DFT results

* monoclinic N2 Se1 Te2 Y4 (space group No. 12), electron carriers: HSE06 + spin-orbit coupling Seebeck coefficient at 300 K and a carrier concentration of 1e+18 cm⁻³ -533 uV/K, Seebeck coefficient at 300 K and a carrier concentration of 1e+19 cm⁻³ -339 uV/K, Seebeck coefficient at 300 K and a carrier concentration of 1e+20 cm⁻³ -170 uV/K, Seebeck coefficient at 300 K and a carrier concentration of 1e+21 cm⁻³ -29 uV/K